AlGaS2Se (Cm) | DFT (LDA) | E_f -0.89 eV atom⁻¹
VTiSi4 (F222) | hybrid DFT (HSE06) | calculated band-gap energy 0.00 eV
PbCd2ZnSe4 (Pm) | SevenNet-l3i5 (machine-learned potential) | volume per atom 30.4 Å3/atom
tetragonal W-Pt-Rh compound W6PtRh (P4/mmm, no. 123), at 4.5 GPa | DFT (r2SCAN) | volume per atom 15.3 Å3/atom
monoclinic C5FeO5 (C2/c, no. 15), -1% biaxial strain in the (001) plane | DFT (LDA) (remark: doubtful) | average electron effective mass 5.09 m_e
hexagonal titanium platinum cobalt germanide TiPt2CoGe2 (P-6m2, no. 187) | DFT (LDA) | calculated band-gap energy 0.00 eV
rhombohedral TaMoS2Se2 (R3m, no. 160) | SG4 (remark: doubtful: it includes the strain energy of another functional's geometry) | E_f -0.88 eV atom⁻¹
tetragonal YbH4As2 (I4_1/amd, no. 141) | MS0 (remark: doubtful: it includes the strain energy of another functional's geometry) | E_f -0.28 eV atom⁻¹
monoclinic AlCl2Br (C2/m, no. 12) | HSE06+D3 | calculated band-gap energy 5.97 eV
rhombohedral Y-Cu-Zn-Ga compound Y4CuZnGa2 (R-3m, no. 166) | PET-OMat-S (machine-learned potential) (remark: without LO-TO splitting) | maximum zone-center phonon frequency (no LO-TO splitting) 167 cm-1
Ag2SnSbTe4 (P2/m) | rMS-RPBEl | electronic DOS in a window of about ±0.2 eV centered on the Fermi energy 0.265 states/eV per atom
Cu4P3S4 (P-1), -2.4% biaxial strain in the (001) plane | DFT (r2SCAN) | longest Cu–X distance (X = first-shell neighbor) 2.921 Å | strain perpendicular to the (001) plane 2.282 %